glassy Al0.51B0.25Si0.24OxNy (N/(N+O) = 0.19) by r²SCAN (remark: a learned potential made the glass) => static dielectric constant 6.85